Computed values

Formula & Symmetry & System & Theory & Remark & Result \\
\hline
PdAsS & P2₁3, #198 & r2SCAN lattice parameters and atomic positions & r2SCAN with spin–orbit coupling + Boltzmann transport with a constant relaxation time & the same calculation in r2SCAN missed its lab check on Hall coefficients for a constant mean free path; the mean Hall coefficient's sign depends on the scattering that is assumed & ordinary weak-field Hall coefficient at 295 K (negative if electron-like) -4.56 ×10⁻¹⁰ m³/C \\
single-silanol-terminated (101) surface of α-cristobalite SiO₂ with a hydroxyl density of 4.9 nm⁻² & - & etch step (*O)2(*S)SiF + H2O(g) → (*O)2SiF(OH) + *SH (H2O breaking the Si-S back bond; S in place of one of the site's O neighbours), in-plane cell area of 1.63 nm² & r2SCAN+rVV10 & charges from the smooth valence density & total Bader charge of the atoms that came from the gas (at the transition state) -0.28 e; total Bader charge of the atoms that came from the gas (with the products adsorbed) -0.81 e \\
fluorinated rutile SnO₂(110) (9.3 F/nm²) & - & reaction Sn(acac)* + 3 F* → Sn vacancy + SnF3(acac)(g) at a top Sn atom (originally bonded to 5 O and 1 F), cell area 1.29 nm² & HSE06-D3(BJ)//r2SCAN+rVV10 & not checked against measurements; sensitive to the slab's thickness & desorption energy of the etch product 5.22 eV \\
Heusler LuPd₂In & - & r2SCAN lattice parameters and atomic positions & r2SCAN with spin–orbit coupling + Boltzmann transport with a constant mean free path & not checked against measurements & transverse orbital magnetoresistance Δρ/ρ (averaged over three axes, with field times mean free path at 100 T nm) 1.0 %; transverse orbital magnetoresistance Δρ/ρ (averaged over three axes, with field times mean free path at 1000 T nm) 31 %; longitudinal orbital magnetoresistance Δρ/ρ (averaged over three axes, with field times mean free path at 100 T nm) 0.34 %; longitudinal orbital magnetoresistance Δρ/ρ (averaged over three axes, with field times mean free path at 1000 T nm) 10 % \\